Task: estimate the r2SCAN+rVV10 shifted to the HSE06 gap result for C16H18OS in P-1.
Answer: energy at which direct absorption first reaches 1 per micrometre 4.87 eV, calculated onset–gap separation (E_onset − E_gap) 0.05 eV, energy at which direct absorption first reaches 10 per micrometre 5.35 eV, coefficient of direct absorption for 589 nm light 0.00 per μm and η_max of an ideal 0.5 μm thick solar cell (direct transitions only) 0.0 %

Task: estimate the r2SCAN+U+rVV10 shifted to the HSE06 gap result for TlCoVCl6 in C2.
Answer: energy at which direct absorption first reaches 1 per micrometre 2.87 eV, calculated onset–gap separation (E_onset − E_gap) 0.13 eV, energy at which direct absorption first reaches 10 per micrometre 4.22 eV, coefficient of direct absorption for 589 nm light 0.00 per μm and η_max of an ideal 0.5 μm thick solar cell (direct transitions only) 5.6 %

Task: estimate the r2SCAN+rVV10 shifted to the HSE06 gap result for Cs2NaTl3Cl6 (cesium sodium thallium chloride) in C2/m.
Answer: energy at which direct absorption first reaches 1 per micrometre 4.62 eV, calculated onset–gap separation (E_onset − E_gap) 0.29 eV, energy at which direct absorption first reaches 10 per micrometre 5.13 eV, coefficient of direct absorption for 589 nm light 0.00 per μm and η_max of an ideal 0.5 μm thick solar cell (direct transitions only) 0.0 %

Q: What does r2SCAN+U shifted to the HSE06 gap give for AlVSbO6 in P42nm?
A: The energy at which direct absorption first reaches 1 per micrometre is 3.41 eV, the calculated onset–gap separation (E_onset − E_gap) is 0.30 eV, the energy at which direct absorption first reaches 10 per micrometre is 4.27 eV, the coefficient of direct absorption for 589 nm light is 0.00 per μm and the η_max of an ideal 0.5 μm thick solar cell (direct transitions only) is 0.9 %.

Q: What does r2SCAN shifted to the HSE06 gap give for BaB4Se7 in Pmn21?
A: The energy at which direct absorption first reaches 1 per micrometre is 3.38 eV, the calculated onset–gap separation (E_onset − E_gap) is 0.31 eV, the energy at which direct absorption first reaches 10 per micrometre is 3.69 eV, the coefficient of direct absorption for 589 nm light is 0.00 per μm and the η_max of an ideal 0.5 μm thick solar cell (direct transitions only) is 1.9 %.

Q: What does r2SCAN+rVV10 shifted to the HSE06 gap give for C4H14CdCl2N2O5S in P21?
A: The energy at which direct absorption first reaches 1 per micrometre is 6.41 eV, the calculated onset–gap separation (E_onset − E_gap) is 0.49 eV, the energy at which direct absorption first reaches 10 per micrometre is 6.91 eV, the coefficient of direct absorption for 589 nm light is 0.00 per μm and the η_max of an ideal 0.5 μm thick solar cell (direct transitions only) is 0.0 %.

Q: What does r2SCAN shifted to the HSE06 gap give for SrSb2B4O12 in C2/c?
A: The energy at which direct absorption first reaches 1 per micrometre is 5.89 eV, the calculated onset–gap separation (E_onset − E_gap) is 0.45 eV, the energy at which direct absorption first reaches 10 per micrometre is 6.40 eV, the coefficient of direct absorption for 589 nm light is 0.00 per μm and the η_max of an ideal 0.5 μm thick solar cell (direct transitions only) is 0.0 %.

Q: What does r2SCAN shifted to the HSE06 gap give for ErHP4O12 in P21/c (remark: 4f levels left out)?
A: The energy at which direct absorption first reaches 1 per micrometre is 8.40 eV, the calculated onset–gap separation (E_onset − E_gap) is 0.68 eV, the energy at which direct absorption first reaches 10 per micrometre is 9.14 eV, the coefficient of direct absorption for 589 nm light is 0.00 per μm and the η_max of an ideal 0.5 μm thick solar cell (direct transitions only) is 0.0 %.

Task: estimate the r2SCAN+rVV10 shifted to the HSE06 gap result for Cs2KCd2Br7 (cesium potassium cadmium bromide) in I4/mmm.
Answer: energy at which direct absorption first reaches 1 per micrometre 3.17 eV, calculated onset–gap separation (E_onset − E_gap) 0.47 eV, energy at which direct absorption first reaches 10 per micrometre 4.93 eV, coefficient of direct absorption for 589 nm light 0.00 per μm and η_max of an ideal 0.5 μm thick solar cell (direct transitions only) 2.4 %

Task: estimate the r2SCAN shifted to the HSE06 gap result for GdYO3 in Pnma.
Answer: energy at which direct absorption first reaches 1 per micrometre 6.19 eV, calculated onset–gap separation (E_onset − E_gap) 0.03 eV, energy at which direct absorption first reaches 10 per micrometre 6.31 eV, coefficient of direct absorption for 589 nm light 0.00 per μm and η_max of an ideal 0.5 μm thick solar cell (direct transitions only) 0.0 %

Q: What does r2SCAN+rVV10 shifted to the HSE06 gap give for NaTaBr6 (sodium tantalum bromide) in R-3?
A: The energy at which direct absorption first reaches 1 per micrometre is 2.92 eV, the calculated onset–gap separation (E_onset − E_gap) is 0.04 eV, the energy at which direct absorption first reaches 10 per micrometre is 3.05 eV, the coefficient of direct absorption for 589 nm light is 0.00 per μm and the η_max of an ideal 0.5 μm thick solar cell (direct transitions only) is 5.3 %.

Q: What does r2SCAN shifted to the HSE06 gap give for Na2Ba4W2O11 (sodium barium tungsten oxide) in Amm2?
A: The energy at which direct absorption first reaches 1 per micrometre is 4.99 eV, the calculated onset–gap separation (E_onset − E_gap) is 0.14 eV, the energy at which direct absorption first reaches 10 per micrometre is 5.22 eV, the coefficient of direct absorption for 589 nm light is 0.00 per μm and the η_max of an ideal 0.5 μm thick solar cell (direct transitions only) is 0.0 %.